First-principles data

PBE predicts that MoRu intermetallic [P-6m2] has an average DOS within approximately ±0.2 eV of the Fermi level of 0.922 states/eV per atom and an average band velocity magnitude at EF of 4.980 10⁵ m/s. PBEsol gives Cu2NF [P-4m2] (at 5 GPa) an average DOS within approximately ±0.2 eV of the Fermi level of 0.309 states/eV per atom and an average band velocity magnitude at EF of 3.623 10⁵ m/s.